wurtzite AlN (P63mc), Ge on Al's site next to a vacancy of N, charge -3, spin 1/2, about Cs symmetry, nucleus: Al with 4 N at 1.83 to 2.02 Å, 2.77 Å from the atom with the most spin / r2SCAN on HSE06 geometries (remark: the sign means little, as η is near 1) / ²⁷Al quadrupolar coupling constant: -8.54 MHz
alpha-Al₂O₃, F–Zn complex (F_O–Zn_Al), charge +1, spin 1/2, about C1 symmetry, nucleus: Al with 6 O at 1.83 to 1.99 Å, 1.91 Å from the atom with the most spin / HSE06 / ²⁷Al quadrupolar coupling constant: -3.05 MHz / nuclear quadrupole coupling asymmetry η: 0.46 / atomic spin population (Voronoi partitioning): -0.008 electrons / l = 0 projected spin population in the atom's PAW sphere: -0.002 electrons / p-projected spin magnetization within the atom's PAW sphere: -0.004 electrons / d-projected spin magnetization within the atom's PAW sphere: -0.001 electrons